Formula  Case  Functional  Remark  Result
polar orthorhombic (Pca21) Hf0.5Zr0.5O2 with Al on 6.25% of the cation sites and compensating vacancies on 1.56% of the O sites  (001) film at -3% biaxial strain, one quasi-random Hf15Zr15Al2O63 cell, single domain, axis 1 the long one and 3 along the polarization as counted from fluorite  DFT (PBEsol)  not checked against measurements  piezoelectric constant d33,f of a clamped film (along its normal) -0.20 pm/V
wz-GaN with a cation-site Gd concentration of 8.33%  (0001) film, biaxial strain ε = +1%, one Ga44Gd4N48 quasirandom cell, no domain walls  r2SCAN meta-GGA  the same calculation in r2SCAN+rVV10 missed its lab check  piezoelectric constant d33,f of a clamped film (along its normal) 3.57 pm/V
wurtzite AlN co-doped with Ca (8.33% of cation sites) and Hf (8.33% of cation sites)  (0001) film, biaxial strain ε = -1%, one Al40Ca4Hf4N48 quasirandom cell, no domain walls  DFT (PBEsol)  the same calculation in r2SCAN+rVV10 missed its lab check  piezoelectric constant d33,f of a clamped film (along its normal) 5.44 pm/V
o-Hf0.5Zr0.5O2 (Pca2₁, polar)  (111) layer strained biaxially by 0%, random alloy modelled by a single Hf16Zr16O64 SQS, no domain walls, long axis as 1 and polarization direction as 3, fluorite taken as the nonpolar reference  r2SCAN+rVV10  not checked against measurements  piezoelectric constant d33,f of a clamped film (along its normal) -2.18 pm/V
polar o-ZrO2 with 6.25% of the cations replaced by Ge  (111) layer strained biaxially by 0%, random alloy modelled by a single Zr30Ge2O64 SQS, no domain walls, long axis as 1 and polarization direction as 3, fluorite taken as the nonpolar reference  DFT-LDA  not checked against measurements  piezoelectric constant d33,f of a clamped film (along its normal) -2.47 pm/V
wz-GaN with a cation-site Lu concentration of 33.3%  (0001) film, biaxial strain ε = -3%, one Ga32Lu16N48 quasirandom cell, no domain walls  r2SCAN meta-GGA  the same calculation in r2SCAN+rVV10 missed its lab check  piezoelectric constant d33,f of a clamped film (along its normal) 2.86 pm/V
wurtzite AlN with Y on 8.33% of the cation sites  (0001) film at +3% biaxial strain, one quasi-random Al44Y4N48 cell, single domain  r2SCAN meta-GGA  the same calculation in r2SCAN+rVV10 missed its lab check  piezoelectric constant d33,f of a clamped film (along its normal) 8.71 pm/V
Al0.75Sc0.25N (wurtzite), Si content 6.25% of cation sites, compensating cation vacancies 2.08% of cation sites  (0001) film, biaxial strain ε = 0%, one Al32Sc12Si3N48 quasirandom cell, no domain walls  DFT-LDA  the same calculation in r2SCAN+rVV10 missed its lab check  piezoelectric constant d33,f of a clamped film (along its normal) 11.14 pm/V
wurtzite AlN  (0001) film at -2% biaxial strain, single domain  DFT-LDA  not checked against measurements  piezoelectric constant d33,f of a clamped film (along its normal) 3.00 pm/V
o-HfO2 (Pca2₁, polar)  (111)-oriented film, ε = 0% (biaxial), monodomain, x1 along the long cell axis, x3 along P referenced to fluorite  DFT (PBEsol)  not checked against measurements  piezoelectric constant d33,f of a clamped film (along its normal) -1.74 pm/V
w-AlN with 6.25% O on the anion sublattice and 2.08% compensating vacancies on the cation sublattice  (0001) film at +3% biaxial strain, Al47N45O3 cell, single domain  r2SCAN+rVV10  this method missed its lab check  piezoelectric constant d33,f of a clamped film (along its normal) 7.75 pm/V
wurtzite AlN with Ca on 16.7% of the cation sites and Si on 16.7% of the cation sites  (0001) film at -3% biaxial strain, one quasi-random Al32Ca8Si8N48 cell, single domain  r2SCAN meta-GGA  the same calculation in r2SCAN+rVV10 missed its lab check; functionals disagree widely  piezoelectric constant d33,f of a clamped film (along its normal) 0.40 pm/V
polar Pca2₁ HfO2 containing Gd on 6.25% of cation sites together with compensating O-site vacancies on 1.56% of O sites  (111) layer strained biaxially by -1%, random alloy modelled by a single Hf30Gd2O63 SQS, no domain walls, long axis as 1 and polarization direction as 3, fluorite taken as the nonpolar reference  r2SCAN+rVV10  not checked against measurements  piezoelectric constant d33,f of a clamped film (along its normal) -2.63 pm/V
wurtzite AlN co-doped with Zn (16.7% of cation sites) and Si (16.7% of cation sites)  (0001) film, biaxial strain ε = +1%, one Al32Zn8Si8N48 quasirandom cell, no domain walls  r2SCAN+rVV10  this method missed its lab check  piezoelectric constant d33,f of a clamped film (along its normal) 3.76 pm/V
polar Pca2₁ Hf0.5Zr0.5O2 containing La on 6.25% of cation sites together with compensating O-site vacancies on 1.56% of O sites  (111) layer strained biaxially by -2%, random alloy modelled by a single Hf15Zr15La2O63 SQS, no domain walls, long axis as 1 and polarization direction as 3, fluorite taken as the nonpolar reference  DFT-LDA  not checked against measurements  piezoelectric constant d33,f of a clamped film (along its normal) -5.24 pm/V
wurtzite AlN with Zn on 16.7% of the cation sites and Zr on 16.7% of the cation sites  (0001) film at 0% biaxial strain, one quasi-random Al32Zn8Zr8N48 cell, single domain  r2SCAN meta-GGA  the same calculation in r2SCAN+rVV10 missed its lab check  piezoelectric constant d33,f of a clamped film (along its normal) 7.56 pm/V
polar o-ZrO2 with 12.5% of the cations replaced by Ti  (001) layer strained biaxially by 0%, random alloy modelled by a single Zr28Ti4O64 SQS, no domain walls, long axis as 1 and polarization direction as 3, fluorite taken as the nonpolar reference  r2SCAN meta-GGA  not checked against measurements  piezoelectric constant d33,f of a clamped film (along its normal) -6.45 pm/V
polar o-Hf0.5Zr0.5O2 with 12.5% of the cations replaced by C  at zero stress, single quasirandom Hf14Zr14C4O64 supercell without domain walls, tensor axes: 1 long axis, 3 along P (P = 0 in fluorite)  HSE06 hybrid DFT  not checked against measurements; functionals disagree widely  piezoelectric constant d33,f of a clamped film (along c) -1.22 pm/V
wz-ZnO with a cation-site Cd concentration of 25%  (0001) film, biaxial strain ε = +1%, one Zn36Cd12O48 quasirandom cell, no domain walls  r2SCAN meta-GGA  the same calculation in r2SCAN+rVV10 missed its lab check  piezoelectric constant d33,f of a clamped film (along its normal) 9.34 pm/V
polar Pca2₁ phase of HfO2 doped with N on 3.12% of anion sites and compensated by vacancies on 1.56% of O sites  monodomain (111) film under -2% biaxial epitaxial strain, Hf32O61N2 cell, long axis along 1, polarization (relative to fluorite) along 3  DFT-LDA  not checked against measurements  piezoelectric constant d33,f of a clamped film (along its normal) -1.87 pm/V
wurtzite Al0.67Sc0.33N co-doped with Mg (8.33% of cation sites) and Ti (8.33% of cation sites)  cell and ions relaxed to zero stress, one Al24Sc16Ti4Mg4N48 SQS cell, single ferroelectric domain  r2SCAN meta-GGA  the same calculation in r2SCAN+rVV10 missed its lab check; functionals disagree widely  piezoelectric constant d33,f of a clamped film (along c) 19.96 pm/V
polar orthorhombic (Pca21) Hf0.5Zr0.5O2 with Ge on 6.25% of the cation sites and Ti on 6.25% of the cation sites  stress-free, one quasi-random Hf14Zr14Ge2Ti2O64 cell, single domain, axis 1 the long one and 3 along the polarization as counted from fluorite  r2SCAN+rVV10  not checked against measurements; functionals disagree widely  piezoelectric constant d33,f of a clamped film (along c) -6.02 pm/V
polar Pca2₁ ZrO2 containing Al on 6.25% of cation sites together with compensating O-site vacancies on 1.56% of O sites  (001) layer strained biaxially by -3%, random alloy modelled by a single Zr30Al2O63 SQS, no domain walls, long axis as 1 and polarization direction as 3, fluorite taken as the nonpolar reference  DFT-LDA  not checked against measurements; functionals disagree widely  piezoelectric constant d33,f of a clamped film (along its normal) -1.04 pm/V
polar Pca2₁ Hf0.5Zr0.5O2 containing Ba on 3.12% of cation sites together with compensating O-site vacancies on 1.56% of O sites  (001) layer strained biaxially by +2%, random alloy modelled by a single Zr16Hf15BaO63 SQS, no domain walls, long axis as 1 and polarization direction as 3, fluorite taken as the nonpolar reference  r2SCAN+rVV10  not checked against measurements  piezoelectric constant d33,f of a clamped film (along its normal) -6.43 pm/V